First-principles data

a-Al2O3 with OH coverage of 7.2 nm⁻², surface O atom (bonded to H and 2 Al, and to Hf of the adsorbate; donating an H bond to O; 1.4 Å below the adsorbate-free surface's top heavy atom) beside intact adsorbed HfF4, θ = 0.90 nm⁻² by HSE06 ΔSCF on r²SCAN+rVV10 geometries (remark: its lab check passed, but had no case like this; one small patch, and a learned potential made the glass; the surface is metastable, as it has a lower form; a bond of the surface opens) → O 1s core ionization energy (relative to the vacuum level of the surface with no adsorbate, calibrated using one experimental peak) 537.31 eV, ΔBE(O 1s) vs. the substrate peak 1.32 eV
trigonal V2N (space group P-31m), Al_V defect by optB86b-vdW on r²SCAN geometries (remark: not checked against measurements) → defect formation energy of dissolved Al, chemical potentials fixed by bulk Al and bulk V 1.25 eV
CN + H⁺ + 2e⁻ channel in the electron ionization of gas-phase HNC, parent molecule: hydrogen isocyanide by B2GP-PLYP-D3(BJ)//ωB97X-D3(BJ) (remark: this method's mean absolute error is over its lab check's limit) → thermochemical onset at 0 K 18.43 eV
reduced-density amorphous InGaZnO4 (ρ = 5.53 g cm⁻³), Zn atom (bonded to 4 O; 3.29 Å from the defect) at an O vacancy holding one H (charge +1; as H on metal; the missing O was bonded to 1 In and 2 Ga; nearest metals Ga at 1.8 Å, Ga at 1.8 Å, In at 2.2 Å, Zn at 3.4 Å and In at 3.4 Å) by r²SCAN (remark: not checked against measurements; a learned potential made the glass; without the cell's charged background, about 0.2 eV higher per unit of positive charge; with the core hole its sign may differ) → Zn 1s binding energy shift without final-state effects, relative to the Zn average in the defect-free film 0.01 eV, change in the atom's initial-state Zn 1s binding energy on introducing the defect 0.04 eV
reaction Ru(EtCp)* + H* → Ru* + EtCpH* on Ru(10-11), EtCpH: 1-ethylcyclopentadiene by harmonic transition-state theory on RPBE//rev-vdW-DF2 (remark: the saddle is only one stage's, and another may be higher; DFT didn't follow the whole path) → base-10 logarithm of the per-site forward rate constant in s⁻¹ at 200 °C and unit coverages -18.6, base-10 logarithm of the per-site forward rate constant in s⁻¹ at 300 °C and unit coverages -13.3, base-10 logarithm of the per-site forward rate constant in s⁻¹ at 400 °C and unit coverages -9.6, log10 of the reverse reaction rate per site in s⁻¹ at unit coverages and 300 °C -1.6
freestanding HfO2 membrane with (100) faces and 8 cation layers, derived from the tetragonal P42/nmc polymorph, planes indexed in a 3.6 × 3.6 × 5.2 Å lattice, strained by +1.5% along both in-plane axes, bare surfaces by one-shot HSE06 on r²SCAN+rVV10 orbitals and geometries (remark: not checked against measurements; the film left that phase as it relaxed, and what it became depends on the search) → slab excess energy over the equally strained bulk, divided by the combined area of both faces 1.175 J/m², ΔE vs. unstrained bulk m-phase (P21/c) 513.1 meV per cation
hexagonal SrTl2 (space group P6_3/mmc), relaxed using the r2SCAN functional by HSE → specific Sharvin conductance, (0001) plane 0.156 ×10¹⁵ S/m², specific Sharvin conductance, (10-10) plane 0.166 ×10¹⁵ S/m², specific Sharvin conductance, (11-20) plane 0.168 ×10¹⁵ S/m², specific Sharvin conductance, (10-11) plane 0.167 ×10¹⁵ S/m²
the aqueous equilibrium [NbO(OH)(H2O)4]²⁺ ⇌ [NbO(OH)2(H2O)3]⁺ + H⁺ by PBE0-D3(BJ)/SMD//B3LYP-D4 with no outer waters and a literature proton hydration energy (remark: the same calculation in ωB97M-V/SMD missed its lab check; the method's mean absolute error on like measurements is 4.1 log units) → acid ionization constant (pK_a) at 25 °C -8.1
manganese incorporated on the aluminum sublattice at the Σ5 (310) symmetric tilt grain boundary about [001] in CsCl-type NiAl, GB solute coverage = 1.29 atoms nm⁻² by r²SCAN + Landauer transport (remark: this method missed its lab check on pure metals' clean boundaries; what a magnetic solute adds depends strongly on the functional; may not be converged) → AR_↑ 1.13 fΩ m², specific resistance, ↓ spin channel only 1.25 fΩ m²
4H-SiC, S_Si defect, at the k site of the Si sublattice, magnetization 0 μB (charge state 0) and 1 μB (charge state -1), metastable geometry in charge state 0 by HSE (remark: such values missed their lab check) → E_rel (q = 0, from the q = -1 geometry) 0.52 eV, Huang–Rhys factor for lattice relaxation after the charge-state change -1 → 0, evaluated in charge state 0 6.4, effective mode energy in charge state 0, one-dimensional 0/-1 configuration coordinate 76 meV, effective mode energy in charge state -1, one-dimensional 0/-1 configuration coordinate 67 meV, photoluminescence linewidth at 0 K for recombination of a valence-band hole with the defect in charge state -1 0.47 eV
bare, unpassivated NiSi(010) (space group No. 62, Pnma setting, b shortest), surface Si atom (bonded to H, 4 Ni and Si; 0.1 Å above the adsorbate-free surface's top heavy atom) beside reacted B2H6 (split into B2H5 (on Ni and Si) and H (on Si)), θ = 0.89 nm⁻² by PBEsol ΔSCF on r²SCAN+rVV10 geometries (remark: its lab check passed, but had no case like this; the thin slab distorts; the surface is metastable, as it has a lower form; other products may be lower) → Si 2p3/2 binding energy (referenced to the Fermi level, calibrated to one measured line) 99.36 eV, ΔBE(Si 2p3/2) vs. the substrate peak -0.40 eV
Dy-substituted wurtzite AlN (33.3% cation-site substitution), 0 GPa, Al32Dy16N48 quasirandom supercell, single configuration by r²SCAN+rVV10 → effective coordination of Al atoms 3.9, mean bond distance of Al to its bonded neighbours 1.922 Å, effective coordination of Dy atoms 4.0, mean bond distance of Dy to its bonded neighbours 2.232 Å, effective coordination of N atoms 3.4, mean bond distance of N to its bonded neighbours 1.966 Å